Calculated properties

When the (001) face of Ti<sub>2</sub>TaCo<sub>3</sub> (space group #74) (5.9 Å film) is calculated with HSE06, the calculated electronic band gap is 0.00 eV.

When an atomically thin sheet of Sb<sub>6</sub>S<sub>3</sub>Se<sub>2</sub>Te<sub>4</sub> (space group #8) (2 layers) is calculated with vdW-DF3-opt1 (remark: doubtful), the ionization potential is 5.07 eV.

When the (100) surface of Y3Sc2InN6 (space group C2/m) (15.0 Å film) is calculated with PBEsol, the surface energy per unit area is 2.50 J m-2.

We ran MACE-MPA-0 (machine-learned potential) on the neutral ruthenium vacancy (V<sub>Ru</sub>) in Nb<sub>2</sub>RuIr<sub>9</sub> (space group #123) (48-atom cell, from the pure elements) and found that its E<sub>form</sub> is 1.24 eV.

We ran PBEsol on the neutral tantalum vacancy (V<sub>Ta</sub>) in Ta<sub>2</sub>NbMoCo<sub>12</sub> (space group #5) (32-atom cell, from the pure elements) and found that its E<sub>form</sub> is 5.02 eV.

When MnRh<sub>3</sub>Pt (space group #11) is calculated with PET-OMat-S (machine-learned potential) (remark: not the ground state), the bulk modulus B is 176 GPa.

We ran HISS on a neutral Pt vacancy in Pt4Pd5Ge4 (space group P-1) (26-atom cell) and found that its DOS within ~0.4 eV of E<sub>F</sub> is 0.242 states/eV per atom.

When Mg3Hf2ZrNi3 (space group Amm2) is calculated with SevenNet-0 (machine-learned potential), the highest Gamma-point phonon wavenumber of the calculated cell is 277.7 1/cm and the ΔE<sub>mix</sub> vs. P-62m MgZrNi and P-62m MgHfNi is -0.919 meV per atom.

We ran PBEsol on SrZn<sub>2</sub>In (space group #160) and found that its DOS within ~0.2 eV of E<sub>F</sub> is 0.440 states/eV per atom, its average electron speed at the Fermi level is 6.383 10⁵ m/s, its G<sub>Hill</sub> is 26.19 GPa, its isotropic Young's modulus in the Voigt–Reuss–Hill (VRH) scheme is 65.73 GPa, its C<sub>11</sub> is 93.14 GPa and its C<sub>12</sub> is 28.33 GPa.

We ran PBEsol on Hf3ZrTi4As4 (space group Amm2) and found that its DOS within ~0.4 eV of E<sub>F</sub> is 0.560 states/eV per atom, its G<sub>Hill</sub> is 75.67 GPa, its isotropic Young's modulus in the Voigt–Reuss–Hill (VRH) scheme is 194.9 GPa, its highest Gamma-point phonon wavenumber of the calculated cell is 360.6 1/cm, its ΔE<sub>mix</sub> vs. I4/mmm ZrTiAs and I4/mmm HfTiAs is 0.375 meV per atom and its isotropic Poisson ratio (VRH) is 0.288.

We ran SevenNet-l3i5 (machine-learned potential) on Zr<sub>13</sub>Re<sub>2</sub>Te<sub>12</sub> (space group #79) (middle pair) and found that its pairwise interaction energy ΔE<sub>int</sub> (positive = repulsive) is -0.241 eV.

We ran SCAN on Fe<sub>6</sub>SiSn<sub>2</sub> (space group #189) and found that its DOS within ~0.4 eV of E<sub>F</sub> is 0.597 states/eV per atom, its degree of spin polarisation around E<sub>F</sub> is -54.35 % and its maximum site-projected spin moment is 2.534 μ_B.

When the (10-11) surface of La2CuAl6Si4 (space group R-3m) (7.2 Å film) is calculated with r2SCAN, the surface energy per unit area is 1.19 J m-2.

We ran r2SCAN on the (100) surface of WSnF5 (space group C2/c) (8.4 Å film) and found that its vacuum work function is 4.11 eV.

We ran LDA on Pd<sub>3</sub>Se<sub>2</sub> (space group #155) (remark: doubtful: it includes the strain energy of another functional's geometry) and found that its heat of formation is -0.30 eV atom⁻¹.

We ran r2SCAN on the (10-10) face of LaCu<sub>3</sub>Ge<sub>2</sub> (space group #194) (3.5 Å film) and found that its ⟨d<sub>NN</sub>⟩ is 2.497 Å, its film thickness measured between the outermost atomic centers is 3.334 Å and its shortest interatomic distance d<sub>min</sub> is 2.384 Å.

We ran HSE06+D3 on Sb<sub>2</sub>S<sub>2</sub>Te (space group #166) and found that its volume per atom is 27.1 A^3/atom.

When the (110) face of SrGaBi (space group #62) (8.4 Å film) is calculated with r2SCAN+SOC, the vacuum work function is 3.41 eV.

When an atomically thin sheet of WMoS<sub>3</sub>Se (space group #12) (1 layer) is calculated with HSEsol, the calculated electronic band gap is 2.10 eV.

We ran HISS on the (110) face of high-pressure orthorhombic iron tetraphosphide (8.9 Å film) and found that its calculated min. direct gap is 2.426 eV. Experiment gives bulk FeP4 (monoclinic, P21/c) a band gap of 0.32 eV (300 K, thermal gap, twice the resistivity activation energy, resistivity vs temperature).

We ran r2SCAN on the neutral calcium vacancy (V<sub>Ca</sub>) (site 1 of 2) in CaZnGe (space group #187) (36-atom cell) and found that its mean outward relaxation of the nearest neighbours around the defect is -0.013 Å and its maximum displacement of a host atom from its unrelaxed position is 0.099 Å.

When Ba2Ag3Al4Sn (space group C222) is calculated with r2SCAN, the DOS within ~0.4 eV of E<sub>F</sub> is 0.507 states/eV per atom.

We ran rev-vdW-DF2 on the (110) face of RhCu<sub>4</sub>Zn<sub>5</sub> (space group #123) (8.3 Å film) and found that its calculated electronic band gap is 0.00 eV.

We ran PBEsol on EuFe<sub>2</sub>Si<sub>2</sub> (space group #139) (remark: doubtful) and found that its calculated electronic band gap is 0.00 eV.